DFT results

At the PBE+D3(BJ) level, neutral interstitial Te in ordered HfS0.5SeTe0.5 (space group P3m1) (24-atom host supercell, chemical potentials taken from the elemental phases) shows a defect formation energy of 2.84 eV.

According to HSE06 hybrid DFT, MnSbSe2I (space group C2/m) has a computed widest gap in the density of states around EF of 1.556 eV, a computed energy gap between occupied and unoccupied states of 1.556 eV and a max. atomic spin moment ms of 4.510 μB.

According to PET-MAD-S 1.6 (machine-learned potential), the (001) surface of Ag2CuAl2 (space group Immm) (6.8 Å film) has a surface energy σ of 1.25 J m-2.

According to DFT-LDA, a sheet of InB2N3 has an E_vac − E_CBM of 2.19 eV.

At the MACE-MPA-0+D3(BJ) (machine-learned potential) level, SnHfSi2O8 (space group Imm2) shows a formation energy of -2.73 eV atom⁻¹.

According to DFT (PBE), a (001) film of Ni (about 9 Å thick, with Pd for the outermost Ni) has a magnetic moment per atom of 0.48 μ_B/atom.

According to DFT (PBEsol), an atomically thin sheet of MoWS3O has a formation energy of -1.17 eV atom⁻¹.

At the r²SCAN+rVV10 level, an atomically thin sheet of GeSn2S3Se3 (space group Cm) (1 monolayer) shows a mean nearest-neighbor separation of 2.542 Å, a vertical height h between the lowest and highest atoms of 3.095 Å, a unit-cell edge length a of 3.664 Å and a b lattice parameter of 19.03 Å.

According to HSE06 hybrid DFT, BeTe (1 1 0) (space group F-43m) (6.0 Å thick) has an E_vac − E_CBM of 4.07 eV.

At the PET-OMAD-S (machine-learned potential) level, the (001) surface of In2Ga (space group I4/mmm) (12.6 Å film) shows a surface energy σ of 0.45 J m-2.

At the WC level, AlCuCo (1 1 0) (space group I4mm) (6.0 Å thick) (remark: doubtful: it includes the strain energy of another functional's geometry) shows a surface energy σ of 2.17 J m-2.

At the DFT (PBEsol) level, SbO2F (space group P42/mmc) shows a mean atomic volume of 14.9 Å³/atom.

According to r2SCAN meta-GGA, IrPd (10-11) (space group R-3m) (9.4 Å thick) has a vacuum work function of 5.11 eV.

According to WC, B2 NiBe (1 1 0) (11.0 Å thick) (remark: doubtful: it includes the strain energy of another functional's geometry) has a surface energy σ of 2.55 J m-2.

According to PBE+D3(BJ), an atomically thin sheet of rhombohedral Sb2Se3 (space group R-3m) (1 monolayer) has a me* of 0.12 m0.

At the DFT (PBEsol) level, ordered Hf0.5Zr0.5Ge0.5Si0.5O4 (space group I-4) (remark: doubtful) shows a directionally averaged hole effective mass (harmonic mean) of 1.450 m0.

According to DFT (PBEsol), ordered MgTe0.25S0.25Se0.5 (space group I-42m) has a computed band-gap energy of 2.36 eV.

According to DFT (PBE), a neutral vacant Ga site (site 2 of 5) in AlGa5As6 (space group P3m1) (36-atom host supercell, chemical potentials taken from the elemental phases) (remark: doubtful) has a defect formation energy of 3.21 eV.

At the PET-MAD-S 1.6 (machine-learned potential) level, the (010) surface of Pt2GeSi (space group Pmc21) (17.9 Å film) shows a surface energy σ of 1.78 J m-2.

At the SCAN level, PtTe (space group R-3m) (with +1% equibiaxial strain applied parallel to (0001)) shows an electronic DOS in a window of about ±0.4 eV centered on the Fermi energy of 0.447 states/eV per atom.

According to SevenNet-l3i5 (machine-learned potential), a neutral vacant B site (next to 6 B) in B6P (space group R-3m) (supercell size: 28 atoms, chemical potential limit: P-rich) has a defect formation energy of 2.57 eV.

According to RPBE, a neutral N interstitial in Zr3TiN2 (space group Amm2) (24-atom cell, from the pure elements) (remark: doubtful: it includes the strain energy of another functional's geometry) has a defect formation energy of -2.88 eV.

At the DFT (PBEsol) level, rutile MnF2 (0 0 1) (space group P4_2/mnm) (5.0 Å thick) (remark: not the ground state) shows a magnetic moment per atom of 1.67 μ_B/atom.

At the DFT-LDA level, As substituting for Sn (next to 1 Si and 3 Sn) in SnSi2 (space group C2/m) (25% As) shows an electronic DOS in a window of about ±0.4 eV centered on the Fermi energy of 0.263 states/eV per atom.

According to DFT (PBE), Cd2V2O7 (space group C2/m) has a bulk modulus B0 of 82 GPa.

According to PBE+D3(BJ), an atomically thin sheet of 1T-PtSe2 (space group P-3m1) (1 monolayer) has a formation energy of -0.21 eV atom⁻¹.

According to DFT (PBE), RuTiO4 (1 0 0) (space group P-42_1m) (7.0 Å thick) has an electronic DOS in a window of about ±0.2 eV centered on the Fermi energy of 0.783 states/eV per atom.

According to WC, a neutral Pb vacancy (site 2 of 3) in PbSiC2 (space group P3m1) (36-atom cell) (remark: doubtful: the moment doesn't fit the electron count, so bands are partly filled on this k-mesh) has a total magnetic moment per cell of 2.25 μB and a max. atomic spin moment ms of 0.574 μB.

According to r2SCAN meta-GGA, Pb substituting for Al (site 2 of 2) in InGa3Al2N6 (space group Pm) (1 in 4) has an energy of substitution of 6.24 eV.

According to r²SCAN+rVV10, the (11-20) surface of CoNi (space group R-3m) (7.3 Å film) has an electronic DOS in a window of about ±0.2 eV centered on the Fermi energy of 1.006 states/eV per atom and a max. atomic spin moment ms of 2.050 μB.

According to AM05, Al4GeO8 (0 0 1) (space group C2/m) (22.8 Å thick) has an E_vac − E_CBM of 4.81 eV.

According to optB86b-vdW, a sheet of Mo3Se5Te (space group Cm) (1 layer) (remark: doubtful) has an E_vac − E_CBM of 3.86 eV.